DFT results

The (103) surface of TiWP2 [Imm2] was studied in r²SCAN, where its surface energy equals 2.10 J m-2.